First-principles data

[r2SCAN+rVV10] a-SiO_x with x = 1.75 (simulation cell: Si40O70), reaction Si-Si + HCl → Si-Cl + H-Si of one molecule with one Si-Si bond, reactant complex, at a typical 2.34 Å Si–Si bond, attacked Si bonded to 3 O and 1 Si, leaving Si to 3 O and 1 Si at 102°, 115° and 120° to the bond (remark: the glass is a bond-switching model): distance from the attacked Si to the leaving Si = 2.34 Å, distance from the attacked Si to the molecule's Cl = 6.54 Å, distance from the molecule's Cl to the transferred H = 1.28 Å, distance from the leaving Si to the transferred H = 6.86 Å